Within DD-r2SCANH, a Se-on-S substitution (3-fold site) in thallium copper zirconium sulfide Tl2Cu2ZrS4 (P-1) (on 1 of 12 sublattice sites) is found to have a calculated widest gap near the Fermi level of 0.967 eV and a calculated gap between filled and empty levels of 0.967 eV.
A neutral As vacancy in TeAsI (P21/m) (24-atom cell) was studied in HSE06+D3(BJ), where its calculated widest gap near the Fermi level equals 1.303 eV and its calculated gap between filled and empty levels equals 0.000 eV.
A neutral In antisite on the Al site in ordered In0.25Ga0.5Al0.25Sb (I-42m) (32 atoms per supercell) was studied in HISS+SOC, where its calculated widest gap near the Fermi level equals 0.788 eV and its calculated gap between filled and empty levels equals 0.788 eV.
Within HSE, a Cl-on-Te substitution (site 3 of 7) in cadmium mercury zinc telluride Cd2Hg3Zn2Te7 (Cm) (on 1 of 21 sublattice sites) is found to have a calculated widest gap near the Fermi level of 0.370 eV and a calculated gap between filled and empty levels of 0.000 eV.
A neutral As vacancy (site 1 of 2) in B4PAs2Sb (Pmm2) (32-atom cell) was studied in MVS, where its calculated widest gap near the Fermi level equals 0.482 eV and its calculated gap between filled and empty levels equals 0.000 eV.
A Pt-on-Ca substitution in lime (CaO) (on 1 of 16 sublattice sites) was studied in HSE, where its calculated widest gap near the Fermi level equals 2.641 eV, its calculated gap between filled and empty levels equals 2.641 eV, its net spin moment of the cell equals 2 μB and its largest spin moment on one atom equals 1.347 μB. In the lab, undoped CaO (Fm-3m) shows a band gap of 6.9 eV (direct, from optical data).
A neutral F self-interstitial in thallium iron fluoride TlFeF6 (R-3) (32 atoms per supercell) was studied in HSE (remark: doubtful), where its calculated widest gap near the Fermi level equals 1.870 eV.
Within PBE0, a Ta-on-Sc substitution in hexagonal delafossite ScCuO2 (on 1 of 8 sublattice sites) is found to have a calculated widest gap near the Fermi level of 2.717 eV and a calculated gap between filled and empty levels of 2.717 eV. Measurements on undoped ScCuO2 (phase not stated) find a band gap of 3.5 eV.